Formula, Space group, Theory, E_f [eV/atom]
monoclinic Ba₂HgO₂Br₂, C2/m, SevenNet-0 (machine-learned potential), -2.03